Within r2SCAN meta-GGA, Sr6N2Te3 (I4/mmm) is found to have a calculated Kane energy at the minimum direct band gap of 0.00 eV and a calculated absorption onset relative to the band gap of 0.18 eV. NbOI3 (#5) was studied in r2SCAN meta-GGA, where its calculated Kane energy at the minimum direct band gap equals 0.01 eV. Within r2SCAN+rVV10, GaTeCl (#58) (gap: HSE06, wavelength: 589, thickness: 500) is found to have a calculated Kane energy at the minimum direct band gap of 6.39 eV. Within r2SCAN meta-GGA, ZrTh3O8 (#121) is found to have a calculated Kane energy at the minimum direct band gap of 0.07 eV. rhombohedral YOF (#166) was studied in r2SCAN meta-GGA, where its calculated Kane energy at the minimum direct band gap equals 0.14 eV. Within r2SCAN+rVV10, rhombohedral GeTe is found to have a calculated Kane energy at the minimum direct band gap of 4.39 eV and a calculated absorption onset relative to the band gap of 0.24 eV. Cd2AsO4F (#15) was studied in r2SCAN meta-GGA, where its calculated Kane energy at the minimum direct band gap equals 0.00 eV. Cu3NaO2 (#72) was studied in r2SCAN meta-GGA, where its calculated Kane energy at the minimum direct band gap equals 0.12 eV. CsAu (Pm-3m) was studied in r2SCAN+rVV10, where its calculated Kane energy at the minimum direct band gap equals 11.91 eV. Within r2SCAN+rVV10, Sn2RbF5 (#139) is found to have a calculated Kane energy at the minimum direct band gap of 4.07 eV. Zn4RbAs3 (#166) was studied in r2SCAN+rVV10, where its calculated Kane energy at the minimum direct band gap equals 0.84 eV and its calculated absorption onset relative to the band gap equals 0.88 eV. Within r2SCAN+rVV10, β-BeO2H2 (gap: G0W0, wavelength: 157, thickness: 500) is found to have a calculated Kane energy at the minimum direct band gap of 0.00 eV. YTeCl (#129) (gap: HSE06, wavelength: 589, thickness: 500) was studied in r2SCAN meta-GGA, where its calculated Kane energy at the minimum direct band gap equals 0.00 eV. Within r2SCAN+rVV10, K2P2S6 (#71) is found to have a calculated Kane energy at the minimum direct band gap of 0.00 eV. Within r2SCAN+rVV10, CdCuCsI6 (#3) is found to have a calculated Kane energy at the minimum direct band gap of 2.76 eV. Within r2SCAN+rVV10, Cd2SeBr2 (#166) is found to have a calculated Kane energy at the minimum direct band gap of 3.14 eV and a calculated absorption onset relative to the band gap of 0.36 eV. Within r2SCAN+rVV10, SnNa2Sb2 (#122) is found to have a calculated Kane energy at the minimum direct band gap of 2.45 eV and a calculated absorption onset relative to the band gap of 0.11 eV. SnO (#202) was studied in r2SCAN meta-GGA, where its calculated Kane energy at the minimum direct band gap equals 0.09 eV. Within r2SCAN meta-GGA, In2BF5 (#2) is found to have a calculated Kane energy at the minimum direct band gap of 1.26 eV. Within r2SCAN meta-GGA, LuBO3 (#12) (gap: HSE06, wavelength: 400, thickness: 500) is found to have a calculated Kane energy at the minimum direct band gap of 0.00 eV. ZrCu2Br6 (#8) was studied in r2SCAN+rVV10, where its calculated Kane energy at the minimum direct band gap equals 0.10 eV. Within r2SCAN meta-GGA, AgNaKPS4 (#82) (gap: HSE06, wavelength: 1064, thickness: 500) is found to have a calculated Kane energy at the minimum direct band gap of 0.00 eV. CuKO (#63) was studied in r2SCAN meta-GGA, where its calculated Kane energy at the minimum direct band gap equals 0.00 eV. Within r2SCAN meta-GGA, B1 BaO is found to have a calculated Kane energy at the minimum direct band gap of 0.00 eV.